First-principles data

According to DFT (PBEsol), a substitutional phosphorus impurity at the silicon site (P_Si) (site 7 of 10) in Si5Sn2 (P1) (1 in 20) has a DOS near E_F (about ±0.4 eV) of 0.214 states/eV per atom. At the HSE06 hybrid DFT level, Nb5Ta4 (P-3m1) shows a DOS near E_F (about ±0.4 eV) of 1.155 states/eV per atom.